## HfNbCuSi2 (C2/m, monoclinic)
PBEsol results
density of states within about 0.4 eV of the Fermi level: 0.287 states/eV per atom

## Hf2Co7NiGa6 (Fmm2, orthorhombic)
PBEsol results
density of states within about 0.4 eV of the Fermi level: 0.685 states/eV per atom
energy of mixing from HfCo4Ga3 and HfNi4Ga3 in the P4/mmm structure: 6.077 meV/atom

## TaCu2Al (P4/mmm, tetragonal), neutral Al antisite on the Cu site, 32-atom host supercell
r2SCAN results
density of states within about 0.4 eV of the Fermi level: 0.417 states/eV per atom

## Hf2ZrSn2Se10 (P-1, triclinic), neutral Zr antisite on the Hf site, 30-atom host supercell
r2SCAN+D3(BJ) results
density of states within about 0.4 eV of the Fermi level: 0.197 states/eV per atom

## L12 TiPt3 (Pm-3m, cubic), Ir substituting for Pt, substituted fraction x = 1/24
PBEsol results
density of states within about 0.4 eV of the Fermi level: 0.633 states/eV per atom

## TaMo2CN2 (P-6m2, hexagonal), neutral Ta vacancy, 24-atom host supercell
r2SCAN+SOC results
density of states within about 0.4 eV of the Fermi level: 0.295 states/eV per atom

## Cu3Au-type MnPt3
HSE06 results
density of states within about 0.4 eV of the Fermi level: 0.509 states/eV per atom
largest spin moment on one atom: 4.349 μB
expt.: ordered moment = 3.72 μB (for Mn, Mn site, incompletely ordered alloy, polarized neutron diffraction)

## Ni5Al3 (Cmmm, orthorhombic)
r2SCAN results
density of states within about 0.4 eV of the Fermi level: 0.445 states/eV per atom

## Zr2Nb3Fe (R-3m, rhombohedral)
BEEF-vdW results
density of states within about 0.4 eV of the Fermi level: 0.949 states/eV per atom

## GdAg2 (I4/mmm, tetragonal), Y substituting for Gd, substituted fraction x = 1/9
PBEsol results
density of states within about 0.4 eV of the Fermi level: 1.037 states/eV per atom
spin polarisation near the Fermi level: -56.51 %
net spin moment of the cell: 56.96 μB
largest spin moment on one atom: 7.020 μB

## Hf3NbC2Si2 (P3m1), neutral Hf-on-Nb antisite, 32-atom cell
OFR2 results
density of states within about 0.4 eV of the Fermi level: 0.384 states/eV per atom

## Y3NiGa3Si2 (P31m, trigonal), neutral Y vacancy, 27-atom host supercell
HSE06 results
density of states within about 0.4 eV of the Fermi level: 0.329 states/eV per atom

## Co3Cu3S8 (R-3m, rhombohedral), neutral S vacancy (next to 2 Co and 2 Cu), 28-atom host supercell
r2SCAN results
density of states within about 0.4 eV of the Fermi level: 0.452 states/eV per atom

## HfTi3Al2C2 (P3m1, trigonal)
HSE06 results
density of states within about 0.4 eV of the Fermi level: 0.260 states/eV per atom

## Sr7Bi3O2 (I4/mmm, tetragonal), neutral O vacancy, 24-atom host supercell
r2SCAN+D4 results
density of states within about 0.4 eV of the Fermi level: 0.509 states/eV per atom

## SrRhGa6 (P4/mmm, tetragonal), neutral Ga vacancy (9-fold site), 32-atom host supercell
r2SCAN results
density of states within about 0.4 eV of the Fermi level: 0.355 states/eV per atom